Computed values

r2SCAN+rVV10 run on amorphous SiO2 with 4.1 OH per 100 Å² of surface, reaction [CHO2]* + HfCl4 → Cl* + [CHO2]HfCl3 at a full inhibitor layer of HCOOH (bound by HCOOH + OH* → CHO2* + H2O; 4.1 per nm²), less one molecule per cell,, 1.45 nm² cell (remark: an unconfirmed saddle; one patch of a glass that a learned potential made; the slab has a lower form) finished: Bader charge of the reacting Si atom at the transition state = 3.29 e, Bader charge of the reacting O atom at the transition state = -1.39 e, Bader charge of the reacting Hf atom at the transition state = 2.52 e, Bader charge of the reacting Cl atom at the transition state = -0.68 e
r2SCAN+rVV10 run on a-Si3N4 (F: 4.3 nm⁻², NH: 4.3 nm⁻²), reaction MoCl5 → MoCl4* + Cl* (opening one of the surface's Si-N bonds), 1.16 nm² cell (remark: one patch of a glass that a learned potential made; the slab has a lower form) finished: Bader charge of the reacting Si atom at the transition state = 3.08 e, Bader charge of the reacting N atom at the transition state = -1.64 e, Bader charge of the reacting Mo atom at the transition state = 2.14 e, Bader charge of the reacting Cl atom at the transition state = -0.71 e